Computed values

We ran HSE06+D3(BJ) on a neutral selenium-on-tungsten antisite defect (site 2 of 3) in TaW3S5Se3 (Cm) (24-atom cell, from the pure elements) (remark: doubtful: it includes the strain energy of another functional's geometry) and found that its defect formation energy is 4.57 eV.